{"formula": "Cu2O(100) with 5.6 bridging OH per 100 Å² (model for the native oxide on copper)", "case": "reaction O-H* + MoCl5 → O-MoCl4* + HCl at a full inhibitor layer of bis(dimethylamino)dimethylsilane (bound by SiMe2(NMe2)2 + H* → SiC4H12N* + C2H7N; 1.4 per nm²), less one molecule per cell,, surface cell area 1.43 nm²", "xc": "rev-vdW-DF2//r2SCAN+rVV10", "remark": "not checked against measurements", "TS energy relative to separated reactants [eV]": -1.67, "activation energy from the adsorbed state [eV]": 0.51, "TS energy on the inhibited surface relative to that on the uninhibited surface, each at its best site [eV]": -0.18, "reaction energy from the separated reactants to the adsorbed products [eV]": -2.10, "ΔE, separated reactants → separated products [eV]": -1.79}
{"formula": "a-Si:H with C_H = 10 at.% (simulation cell: H12Si108)", "case": "reaction Si-H + H2 → Si-H + H2 of one molecule with one Si-H bond, at one representative 1.5 Å bond, attacked Si with bond lengths Si–H 1.50 Å and Si–Si 2.33, 2.35 and 2.48 Å, leaving H bonded to 1 Si", "xc": "r2SCAN+rVV10", "remark": "barely checked against measurements; a learned potential made the glass; other bonds change too; some cells of the glass have a lower form; probably about 0.2 eV too low, to judge by coupled cluster on molecules", "transition state energy ETS (referenced to the free gas and pristine glass) [eV]": 2.38}
{"formula": "a-HfO2 slab with 6.7 surface OH per nm²", "case": "reaction [C2F3O2]* + Hf(NMe2)4 → NMe2* + [C2F3O2]Hf(NMe2)3* (Hf(NMe2)4 = tetrakis(dimethylamido)hafnium) at a full inhibitor layer of CF3COOH (bound by CF3COOH + OH* → C2O2F3* + H2O; 4.2 per nm²), less one molecule per cell,, surface cell area 1.19 nm²", "xc": "optB88-vdW//r2SCAN+rVV10", "remark": "not checked against measurements; from a constrained structure, not a true saddle; one patch of a glass that a learned potential made; the constraint may raise the top", "TS energy relative to separated reactants [eV]": -0.69, "activation energy from the adsorbed state [eV]": 0.50}
{"formula": "clean TiN(100) surface", "case": "reaction [C4H9O3P]H* + Mo(NtBu)2(NMe2)2 → [C4H9O3P]Mo(NtBu)2(NMe2)* + HNMe2 (Mo(NtBu)2(NMe2)2 = bis(tert-butylimido)bis(dimethylamido)molybdenum) at a full inhibitor layer of butylphosphonic acid (bound by BuPO3H2 → PC4H10O3* + ½ H2; 5.6 per nm²), less one molecule per cell,, surface cell area 1.78 nm²", "xc": "optB88-vdW//r2SCAN+rVV10", "remark": "not checked against measurements; from a constrained structure, not a true saddle", "TS energy relative to separated reactants [eV]": 3.60, "activation energy from the adsorbed state [eV]": 4.66}
{"formula": "non-crystalline InGaZnO4", "case": "reaction Ga-O + H2 → Ga-H + H-O of one molecule with one Ga-O bond, at one 1.89 Å bond between the attacked Ga (bonded to 5 O) and the leaving O (bonded to 2 Ga and 1 Zn, at 96° and 149° to the bond), selected for its low transition state", "xc": "PBE0-D3(BJ) on r2SCAN+rVV10 geometries", "remark": "barely checked against measurements; a learned potential made the glass; other bonds change too; probably about 0.2 eV too low, to judge by coupled cluster on molecules; the search is unsure in glasses with a metal; reducing the cations instead may be far more favourable; the attacked bond doesn't fully break", "transition state energy ETS (referenced to the free gas and pristine glass) [eV]": 0.93}
{"formula": "clean Co(0001)", "case": "reaction MoO2Cl2 → MoO2Cl* + Cl* at a full inhibitor layer of 3-hexyne (bound by hexyne → C6H9* + ½ H2; 3.4 per nm²), less one molecule per cell,, surface cell area 1.47 nm²", "xc": "rev-vdW-DF2//r2SCAN+rVV10", "remark": "not checked against measurements; from a constrained structure, not a true saddle; the reference layer relaxed to a lower form", "TS energy relative to separated reactants [eV]": -2.36}
{"formula": "methylated amorphous SiO2 with 2.8 × 10¹⁴ Si-CH3/cm² and 1.4 × 10¹⁴ OH/cm² (SiOCH model)", "case": "reaction [C2H3O2]* + Ru(acac)3 → acac* + [C2H3O2]Ru(acac)2 (Ru(acac)3 = tris(acetylacetonato)ruthenium) at a full inhibitor layer of acetic acid (bound by AcOH + OH* → C2H3O2* + H2O; 0.7 per nm²), surface cell area 1.45 nm²", "xc": "HSE06-D3(BJ)//r2SCAN+rVV10", "remark": "not checked against measurements; a higher saddle may lie on the way; an unconfirmed saddle; one patch of a glass that a learned potential made; the slab may have a lower form", "TS energy relative to separated reactants [eV]": 1.41}
{"formula": "amorphous MoO3 with 4.1 OH/nm² (model of the native oxide on Mo)", "case": "reaction O-H* + Hf(NMe2)4 → O-Hf(NMe2)3* + HNMe2 (Hf(NMe2)4 = tetrakis(dimethylamido)hafnium) at a full inhibitor layer of acetic acid (bound by AcOH + OH* → C2H3O2* + H2O; 4.1 per nm²), less one molecule per cell,, surface cell area 1.46 nm²", "xc": "r2SCAN+rVV10", "remark": "not checked against measurements; a structure isn't fully relaxed; from a constrained structure, not a true saddle; one patch of a glass that a learned potential made; the reference layer relaxed to a lower form; the true top may be higher", "TS energy relative to separated reactants [eV]": -1.67}
{"formula": "clean Ru(0001)", "case": "reaction Ru(PhEt)(Et-chd) → Ru(PhEt)* + Et-chd* (Ru(PhEt)(Et-chd) = (1-ethyl-1,4-cyclohexadiene)(ethylbenzene)ruthenium) at a full inhibitor layer of ethanol (bound by EtOH → C2H5O* + ½ H2; 5.7 per nm²), surface cell area 1.57 nm²", "xc": "rev-vdW-DF2//r2SCAN+rVV10", "remark": "not checked against measurements; from a constrained structure, not a true saddle; the inhibitors move aside, over an unknown barrier", "TS energy relative to separated reactants [eV]": 4.75, "activation energy from the adsorbed state [eV]": 5.41, "TS energy on the inhibited surface relative to that on the uninhibited surface, each at its best site [eV]": 6.41}
{"formula": "clean W(110)", "case": "reaction HfCp(NMe2)3 → C11H22HfN3* + H* (by C-H scission; HfCp(NMe2)3 = (cyclopentadienyl)tris(dimethylamido)hafnium) at a full inhibitor layer of trimethylamine (bound by NMe3 → C3H8N* + ½ H2; 3.4 per nm²), surface cell area 1.48 nm²", "xc": "rev-vdW-DF2//r2SCAN+rVV10", "remark": "not checked against measurements; the inhibitors move aside, over an unknown barrier", "TS energy relative to separated reactants [eV]": 1.10, "activation energy from the adsorbed state [eV]": 1.73, "TS energy on the inhibited surface relative to that on the uninhibited surface, each at its best site [eV]": 3.77}
{"formula": "amorphous Al2O3 with 7.2 OH per nm²", "case": "reaction O-H* + Ru(tmm)(CO)3 → O-Ru(CO)3(tmm·H)* (Ru(tmm)(CO)3 = tricarbonyl(trimethylenemethane)ruthenium) at a full inhibitor layer of butylphosphonic acid (bound by BuPO3H2 + OH* → PC4H10O3* + H2O; 5.4 per nm²), less one molecule per cell,, 1.11 nm² cell", "xc": "rev-vdW-DF2//r2SCAN+rVV10", "remark": "not checked against measurements; from a constrained structure, not a true saddle; one patch of a glass that a learned potential made; the reference layer relaxed to a lower form; the slab has a lower form", "TS energy relative to separated reactants [eV]": 7.18, "activation energy from the adsorbed state [eV]": 7.72, "TS energy on the inhibited surface relative to that on the uninhibited surface, each at its best site [eV]": 6.49}
{"formula": "amorphous Si3N4 surface with 4.3 NH2 nm⁻² and 4.3 NH nm⁻²", "case": "reaction N-H* + Hf(NEtMe)4 → N-Hf(NEtMe)3* + HNEtMe (Hf(NEtMe)4 = tetrakis(ethylmethylamido)hafnium) at a full inhibitor layer of acetic acid (bound by AcOH + NH2* → C2H3O2* + NH3; 4.3 per nm²), less one molecule per cell,, surface cell area 1.16 nm²", "xc": "rev-vdW-DF2//r2SCAN+rVV10", "remark": "not checked against measurements; its edge-sharing tetrahedra may be unusually reactive; one patch of a glass that a learned potential made; the slab has a lower form", "TS energy relative to separated reactants [eV]": 0.27, "TS energy on the inhibited surface relative to that on the uninhibited surface, each at its best site [eV]": 0.85, "reaction energy from the separated reactants to the adsorbed products [eV]": 0.28, "ΔE, separated reactants → separated products [eV]": 0.28}
{"formula": "amorphous SiBCN with 8% H (modelled as Si28B24N54C8H10)", "case": "reaction Si-N + HF → Si-F + H-N of one molecule with one Si-N bond, at one 1.74 Å bond picked as typical, with the attacked Si bonded to 4 N, and the leaving N to 1 B and 2 Si at angles of 116° and 121° to the bond", "xc": "r2SCAN+rVV10", "remark": "barely checked against measurements; the glass is a bond-switching model; other bonds change too; this glass's gap and easiest reactions may be those of defects; probably about 0.2 eV too low, to judge by coupled cluster on molecules; the attacked bond doesn't fully break", "transition state energy ETS (referenced to the free gas and pristine glass) [eV]": 0.78, "activation energy Ea from the lowest-energy pre-reaction state at the bond [eV]": 0.70}
{"formula": "non-crystalline In2O3", "case": "reaction In-O + H2O → In-OH + H-O of one molecule with one In-O bond, at one 2.07 Å bond selected for low transition-state and product energies, attacked In coordinated by 5 O, leaving O by 3 In, In–O–In angles of 90° and 143° to the breaking bond", "xc": "rev-vdW-DF2 on r2SCAN+rVV10 geometries", "remark": "barely checked against measurements; a learned potential made the glass; other bonds change too; probably about 0.2 eV too low, to judge by coupled cluster on molecules; the search is unsure in glasses with a metal; the attacked bond doesn't fully break; a higher saddle may lie on the way", "transition state energy ETS (referenced to the free gas and pristine glass) [eV]": 0.58}
{"formula": "hydroxylated (-111) surface of monoclinic ZrO2, with 4.5 bridging OH groups per nm²", "case": "reaction O-H* + HfCl4 → O-HfCl3* + HCl at a full inhibitor layer of butanal (bound by butanal + H* → C4H9O*; 3.0 per nm²), less one molecule per cell,, surface cell area 1.33 nm²", "xc": "ωB97M-V//r2SCAN+rVV10", "remark": "not checked against measurements; from a constrained structure, not a true saddle; the true top may be higher", "TS energy relative to separated reactants [eV]": -2.78, "activation energy from the adsorbed state [eV]": 0.50, "TS energy on the inhibited surface relative to that on the uninhibited surface, each at its best site [eV]": -0.37}
{"formula": "clean TiSi2(001) with the C54 structure", "case": "reaction Ru(tmm)(CO)3 → Ru(CO)3* + tmm* (Ru(tmm)(CO)3 = tricarbonyl(trimethylenemethane)ruthenium) at a full inhibitor layer of butanethiol (bound by BuSH → C4H9S* + H*; 5.1 per nm²), surface cell area 1.57 nm²", "xc": "optB88-vdW//r2SCAN+rVV10", "remark": "not checked against measurements; a surface atom is drawn up, over an unknown barrier; from a constrained structure, not a true saddle; its electronic state is in doubt; other bonds change too; the slab has a lower form", "TS energy relative to separated reactants [eV]": 2.86, "activation energy from the adsorbed state [eV]": 3.42, "TS energy on the inhibited surface relative to that on the uninhibited surface, each at its best site [eV]": 5.29}
{"formula": "amorphous Hf2Si2O5N2", "case": "reaction Si-O + H2O → Si-OH + H-O of one molecule with one Si-O bond, at one 1.62 Å bond picked for a low transition state and for a low product, with the attacked Si bonded to 3 O and 1 N, and the leaving O to 2 Si at an angle of 132° to the bond", "xc": "r2SCAN+rVV10", "remark": "barely checked against measurements; a learned potential made the glass; other bonds change too; probably about 0.2 eV too low, to judge by coupled cluster on molecules; the search is unsure in glasses with a metal; includes a lasting rearrangement of the glass", "transition state energy ETS (referenced to the free gas and pristine glass) [eV]": 0.20}
{"formula": "a-Ta2O5 slab with 4.7 surface OH per nm²", "case": "reaction O-H* + HfCl4 → O-HfCl3* + HCl at a full inhibitor layer of acetic acid (bound by AcOH + OH* → C2H3O2* + H2O; 3.9 per nm²), less one molecule per cell,, surface cell area 1.27 nm²", "xc": "optB88-vdW//r2SCAN+rVV10", "remark": "not checked against measurements; one patch of a glass that a learned potential made; the slab has a lower form", "TS energy relative to separated reactants [eV]": -1.58, "activation energy from the adsorbed state [eV]": 0.41, "TS energy on the inhibited surface relative to that on the uninhibited surface, each at its best site [eV]": -0.25}
{"formula": "clean Cu(111)", "case": "reaction HfCpCl3 → Hf(C5H5)Cl2* + Cl* (HfCpCl3 = trichloro(cyclopentadienyl)hafnium) at a full inhibitor layer of butanethiol (bound by BuSH → C4H9S* + ½ H2; 6.1 per nm²), surface cell area 1.48 nm²", "xc": "r2SCAN+rVV10", "remark": "not checked against measurements; a surface atom is drawn up, over an unknown barrier; from a constrained structure, not a true saddle; its electronic state is in doubt", "TS energy relative to separated reactants [eV]": 3.44, "activation energy from the adsorbed state [eV]": 3.80, "TS energy on the inhibited surface relative to that on the uninhibited surface, each at its best site [eV]": 4.53}
{"formula": "bare Mo(110)", "case": "reaction Mo(CO)6 → Mo(CO)5* + CO* at a full inhibitor layer of ethanethiol (bound by EtSH → C2H5S* + ½ H2; 5.9 per nm²), less one molecule per cell,, 1.54 nm² cell", "xc": "optB88-vdW//r2SCAN+rVV10", "remark": "not checked against measurements; from a constrained structure, not a true saddle; the inhibitors move aside, over an unknown barrier; the top may be a constrained point on the way into the layer", "TS energy relative to separated reactants [eV]": 0.99, "TS energy on the inhibited surface relative to that on the uninhibited surface, each at its best site [eV]": 5.31}
{"formula": "a-TiO2 slab with 4.1 surface OH per nm²", "case": "reaction MoCl5 → MoCl4* + Cl* at a full inhibitor layer of (dimethylamino)trimethylsilane (bound by SiMe3(NMe2) + H* → SiC3H9* + C2H7N; 3.4 per nm²), less one molecule per cell,, surface cell area 1.46 nm²", "xc": "rev-vdW-DF2//r2SCAN+rVV10", "remark": "not checked against measurements; from a constrained structure, not a true saddle; one patch of a glass that a learned potential made", "TS energy relative to separated reactants [eV]": -0.56, "activation energy from the adsorbed state [eV]": 0.18, "TS energy on the inhibited surface relative to that on the uninhibited surface, each at its best site [eV]": 0.54}
{"formula": "porous low-k organosilicate glass (SiCOH) with two methyl groups per three Si atoms (simulated as Si27C18O45H54)", "case": "reaction Si-CH3 + HCl → Si-Cl + CH4 of one molecule with one Si-CH3 bond, site selected as typical, Si–C distance 1.83 Å, first shell of 3 O and 1 C for the attacked Si, 3 H and 1 Si for the leaving C, Si–C–neighbor angles 110°, 110°, 112°", "xc": "r2SCAN+rVV10", "remark": "barely checked against measurements; the glass is a bond-switching model; probably about 0.2 eV too low, to judge by coupled cluster on molecules", "transition state energy ETS (referenced to the free gas and pristine glass) [eV]": 1.65, "activation energy Ea from the lowest-energy pre-reaction state at the bond [eV]": 2.02}
{"formula": "amorphous SiOCN with 11% H (modelled as Si40O40N18C10H14)", "case": "reaction Si-C + H2O → Si-OH + H-C of one molecule with one Si-C bond, lowest found in a search over such bonds", "xc": "r2SCAN on r2SCAN+rVV10 geometries", "remark": "barely checked against measurements; the glass is a bond-switching model; probably about 0.2 eV too low, to judge by coupled cluster on molecules", "transition state energy ETS (referenced to the free gas and pristine glass) [eV]": 0.60}
{"formula": "amorphous organosilica (SiCOH) with a quarter of its siloxane linkages replaced by Si-CH2-Si (represented by Si32C16O48H32)", "case": "reaction Si-C + HCl → Si-Cl + H-C of one molecule with one Si-C bond, minimum from a search over such bonds", "xc": "rev-vdW-DF2 on r2SCAN+rVV10 geometries", "remark": "barely checked against measurements; the glass is a bond-switching model; probably about 0.2 eV too low, to judge by coupled cluster on molecules", "transition state energy ETS (referenced to the free gas and pristine glass) [eV]": 1.06}